Crystal, Space group, System, Theory, E_exf (HSE06+TS) [meV/Å^2]
Ge4Se9, "Pca21, #29", "scheme: MBD-FI, parts: layers", HSE06+TS (on r²SCAN+D4's structures), 11.2